Task: estimate the AM05 result for Sc2GeSe (P63/mmc) (using the Sc2GeTe cell parameters).
Answer: near-Fermi-level density of states (DOS, window half-width ≈ 0.2 eV) 0.214 states/eV per atom

Q: What does DFT-HSE06 give for BiInCd2O6 (R3) (remark: without LO-TO splitting)?
A: The maximum zone-center phonon frequency (no LO-TO splitting) is 648 cm-1.

Task: estimate the DFT-r2SCAN result for Al2GaP2Sb (I-4m2) ((001)-plane biaxial strain: +3%).
Answer: computed minimum direct energy gap 1.185 eV

Q: What does DFT-r2SCAN give for MgScNO (P4/mmm)?
A: The a is 3.115 Å, the lattice parameter c is 4.370 Å, the density ρ is 3.886 g/cm^3, the average distance from each atom to its closest neighbor is 2.185 Å, the d_min(O–first shell) is 2.185 Å and the largest O–ligand distance in the first coordination shell is 2.203 Å.

Q: What does DFT-PBEsol give for orthorhombic perovskite barium metatitanate (applied [010]–[001] shear of +4.5%)?
A: The computed minimum direct energy gap is 2.317 eV.
In the lab, unstrained BaTiO3 (tetragonal, P4mm) shows a smallest direct gap of 3.05 eV (single crystal, 298 K, from k^2 extrapolation, optical absorption edge).

Task: estimate the DFT-PBEsol result for AlMoNb (Imma).
Answer: computed band gap 0.0 eV

Task: estimate the DFT-r2SCAN result for InGa2N2As (P3m1) (at 5 GPa).
Answer: dilatation ΔV/V -3.976 %

Q: What does r2SCAN+D3(BJ) give for Zr3SSe5 (P3m1)?
A: The cell volume per atom is 25 A^3/atom.

Task: estimate the DSH result for delafossite YCuO2 (R-3m).
Answer: computed minimum direct energy gap 5.019 eV

Task: estimate the DFT-PBEsol result for ScYO2S (P4mm).
Answer: ΔHf -3.2 eV/atom

Q: What does DFT-PBEsol give for MoTa2VC2 (Pm)?
A: The near-Fermi-level density of states (DOS, window half-width ≈ 0.2 eV) is 0.423 states/eV per atom, the polycrystalline shear modulus in the Voigt-Reuss-Hill approximation is 140.6 GPa, the E_VRH is 357.9 GPa, the intraband plasma frequency ωp (isotropic average) is 3.866 eV, the bulk resistivity × MFP, directional mean is 15.06 10⁻¹⁶ Ω m² and the ν_VRH is 0.273.

Task: estimate the B1WC result for Sc2HgSeTe3 (P1) (using the HgAl2SeTe3 cell parameters).
Answer: computed band gap 1.8 eV

Q: What does DFT-PBEsol give for In3CuSb2Te2 (P-4m2) (ε_[100] = -3%, uniaxial)?
A: The strain energy is 5.033 meV atom⁻¹ and the applied uniaxial stress (σ > 0 for tension) is -1.693 GPa.

Task: estimate the MS-B86bl result for Al5TaTi2 (Pmm2).
Answer: cell volume per atom 16 A^3/atom

Task: estimate the DFT-HSE06 result for PdPtHfAl (F-43m).
Answer: computed band gap 0.0 eV

Q: What does optB88-vdW give for TiMo2Ru (Immm)?
A: The near-Fermi-level density of states (DOS, window half-width ≈ 0.2 eV) is 0.685 states/eV per atom and the Fermi velocity averaged over the Fermi surface is 5.482 10⁵ m/s.

Q: What does DFT-PBEsol give for Zr2CN (Pmma)?
A: The cell volume per atom is 12 A^3/atom.

Task: estimate the DFT-r2SCAN result for Pd6WMg (P4/mmm).
Answer: a 3.908 Å, lattice parameter c 7.853 Å, density ρ 11.72 g/cm^3 and average distance from each atom to its closest neighbor 2.725 Å

Q: What does DFT-PBEsol give for InAgC4N4 (P-43m)?
A: The compression modulus is 33 GPa.

Task: estimate the DFT-PBEsol result for BeZnS2 (P3m1) (-2% uniaxial strain along [1-100]).
Answer: cell volume per atom 16 A^3/atom

Q: What does DFT-HSE06 give for RhY3Mg3Si2 (P-62m)?
A: The computed band gap is 0.0 eV.

Q: What does vdW-DF give for YFBr2 (Immm)?
A: The cell volume per atom is 31 A^3/atom.

Q: What does DFT-r2SCAN give for Ni7Co (Fm-3m) (using the CoIr7 cell parameters)?
A: The net spin moment is 0.9 Bohr magnetons per atom.

Q: What does DFT-r2SCAN give for W2IrNi (Pmm2) (+3% uniaxial strain along [100])?
A: The near-Fermi-level density of states (DOS, window half-width ≈ 0.2 eV) is 0.620 states/eV per atom, the Fermi velocity averaged over the Fermi surface is 4.310 10⁵ m/s and the applied uniaxial stress (σ > 0 for tension) is 12.67 GPa.

Q: What does DFT-HSE06 give for In2NaCsSi2 (P4mm)?
A: The computed band gap is 0.0 eV.

Task: estimate the DFT-PBEsol result for rock-salt lithium chloride (Fm-3m).
Answer: polycrystalline shear modulus in the Voigt-Reuss-Hill approximation 23.74 GPa, E_VRH 58.14 GPa, elastic stiffness coefficient c11 63.60 GPa, elastic stiffness coefficient c12 20.96 GPa and elastic stiffness coefficient c44 25.51 GPa
In experiments on it, the shear modulus is 19.3 GPa, the Young's modulus is 47.97 GPa (NaCl structure, polycrystal, 298 K, Voigt-Reuss-Hill average of single-crystal constants, from single-crystal elastic constants), the C11 is 49.27 GPa (B1, single crystal, 298 K, adiabatic), the C12 is 22.8 GPa (rock-salt, single crystal, 298 K) and the C44 is 24.6 GPa (NaCl structure, single crystal, 298 K, adiabatic, ultrasonic).

Task: estimate the PET-OMAD-S (machine-learned potential) result for Mo2AuC (R3m).
Answer: ΔHf -0.1 eV/atom

Q: What does DFT-r2SCAN give for D03 Fe3Ge (+2.4% strain along the [111] axis, no transverse cell relaxation) (remark: without LO-TO splitting)?
A: The maximum zone-center phonon frequency (no LO-TO splitting) is 278 cm-1.

Task: estimate the PBEsol+DMFT result for MoTa (Fd-3m).
Answer: largest persistent d-electron local moment in the paramagnet 0.000 μB, maximum equal-time d-shell moment 1.749 μB and mass enhancement factor 1.040

Q: What does BEEF-vdW give for Ta2Nb5 (R-3m)?
A: The near-Fermi-level density of states (DOS, window half-width ≈ 0.2 eV) is 1.474 states/eV per atom.

Q: What does PET-MAD-S 1.6+D3(BJ) (machine-learned potential) give for InSiS3 (P-31m) (under biaxial strain of +1% in the (0001) plane, other dimensions fixed)?
A: The lowest zone-center optical phonon frequency (negative if imaginary) is 58.65 cm-1.

Task: estimate the DFT-PBEsol result for WGeSi (F222).
Answer: polycrystalline longitudinal sound velocity 5.571 km s⁻¹, polycrystalline shear wave velocity 3.030 km s⁻¹ and Debye temperature (elastic) 416.1 K